Computed values

Within DFT-r2SCAN, Ga4NAs2Sb (I-4) (remark: without LO-TO splitting) is found to have a highest Γ-point phonon frequency of 512 cm-1. Within vdW-DF3-opt2, HfTi₂Hg₃ (P4/mmm) (remark: without LO-TO splitting) is found to have a highest Γ-point phonon frequency of 194 cm-1. Mg₈In (I4/mmm) was studied in DFT-PBEsol (remark: without LO-TO splitting), where its highest Γ-point phonon frequency equals 224 cm-1. KH₄WNS₄ (I4̄) was studied in DFT (LDA) (remark: without LO-TO splitting), where its highest Γ-point phonon frequency equals 3003 cm-1. Within r2SCAN+D3(BJ), BeCa₃O₄ (I4̄2m) (remark: without LO-TO splitting) is found to have a highest Γ-point phonon frequency of 620 cm-1. MgB₂O₄ (magnesium metaborate) (C2/c) was studied in SevenNet-l3i5 (machine-learned potential) (remark: without LO-TO splitting), where its highest Γ-point phonon frequency equals 1076 cm-1. Within HISS+SOC, MgTa₂Ti (P4/mmm) (remark: without LO-TO splitting) is found to have a highest Γ-point phonon frequency of 272 cm-1. Au₃AsTe₄ (I4̄2m) ((001) in-plane biaxial strain of +2.25%) was studied in DFT-r2SCAN (remark: without LO-TO splitting), where its highest Γ-point phonon frequency equals 167 cm-1.